First-principles data

r2SCAN meta-GGA gives an O atom (bonded to 1 Ga and 3 Zn; 3.22 Å from the defect) at an O vacancy (charge 0; the missing O was bonded to 1 Ga and 3 Zn; nearest metals Zn at 1.5 Å, Ga at 1.7 Å, Zn at 2.2 Å, Zn at 2.2 Å and Zn at 3.3 Å) in gallium zinc oxide (amorphous, 1 Ga per 2 Zn) (remark: not checked against measurements; a learned potential made the glass; with the core hole its sign may differ) an initial-state contribution to the O 1s binding energy shift from the average over O atoms in the defect-free film of -0.16 eV and an O 1s binding energy shift without final-state effects, relative to the same atom in the absence of the defect of -0.06 eV.

r2SCAN meta-GGA predicts that an O atom (bonded to 1 In and 3 Zn; 3.28 Å from the defect) at interstitial H (charge +1; as a hydroxyl; nearest metals Zn at 2.3 Å, Zn at 2.4 Å, Ga at 2.8 Å, Zn at 3.1 Å and Ga at 3.2 Å) in amorphous mixed oxide of indium, gallium and zinc in the atomic proportions 1:1:2 (remark: not checked against measurements; a learned potential made the glass; without the cell's charged background, about 0.2 eV higher per unit of positive charge; with the core hole its sign may differ) has an initial-state contribution to the O 1s binding energy shift from the average over O atoms in the defect-free film of 0.58 eV and an O 1s binding energy shift without final-state effects, relative to the same atom in the absence of the defect of 0.16 eV.

r2SCAN meta-GGA gives an O atom (bonded to 1 In and 2 Ga; 3.39 Å from the defect) (the lower in shift of 2 such) at interstitial H (charge -1; as a hydroxyl; nearest metals Ga at 2.6 Å, Ga at 2.6 Å, Ga at 2.7 Å, Ga at 2.8 Å and Ga at 3.0 Å) in indium gallium oxide (amorphous, 1 In per 5 Ga) (remark: not checked against measurements; a learned potential made the glass; metals trap two of the electrons, and in HSE06 such forms are almost never as stable as charge +1; includes a lasting rearrangement of the glass; without the cell's charged background, about 0.2 eV higher per unit of positive charge; with the core hole its sign may differ) an initial-state contribution to the O 1s binding energy shift from the average over O atoms in the defect-free film of -0.31 eV and an O 1s binding energy shift without final-state effects, relative to the same atom in the absence of the defect of 0.26 eV.

r2SCAN meta-GGA predicts that an O atom (bonded to 3 In and 1 Zn; 3.25 Å from the defect) at interstitial H (charge +1; as a hydroxyl; nearest metals Zn at 2.4 Å, In at 2.6 Å, In at 2.7 Å, In at 2.7 Å and Zn at 3.0 Å) in amorphous In-Zn oxide (In:Zn = 2:1) (remark: not checked against measurements; a learned potential made the glass; includes a lasting rearrangement of the glass; without the cell's charged background, about 0.2 eV higher per unit of positive charge; with the core hole its sign may differ) has an initial-state contribution to the O 1s binding energy shift from the average over O atoms in the defect-free film of -0.30 eV and an O 1s binding energy shift without final-state effects, relative to the same atom in the absence of the defect of 0.06 eV.